Computed values

BaLa<sub>2</sub>SnO<sub>6</sub> (R-3)
functional: DFT-LDA
formation energy from the elements: -3.08 eV/atom

Pt<sub>2</sub>Cu<sub>4</sub>Al<sub>9</sub> (P-3m1)
functional: r2SCAN meta-GGA
formation energy from the elements: -0.51 eV/atom

B<sub>7</sub>NP<sub>6</sub> (I-4m2)
functional: r2SCAN+D3(BJ)
remark: doubtful: it includes the strain energy of another functional's geometry
formation energy from the elements: -0.43 eV/atom

Hf<sub>2</sub>Ta<sub>6</sub>SiGe<sub>3</sub> (C2)
functional: DFT (PBEsol)
formation energy from the elements: -0.48 eV/atom